Computed values

Crystal, Symmetry, System, Functional, Remark, Ionization potential [eV]
MgBe2As2, P-3m1, "(11-20) surface plane, 11.3 Å film", HSE06@PBE, -, 4.87
Mo2S3Se, P21/m, "sheet, 3 layers", r2SCAN+rVV10, doubtful, 5.22